Simulation summary

[rev-vdW-DF2] P2* on Al-terminated RuAl(100): shortest interfacial P–Al bond, adsorbate P to surface Al = 2.34 Å, shortest interfacial P–Ru bond, adsorbate P to surface Ru = 2.85 Å, d_P–P of the adsorbed species = 2.23 Å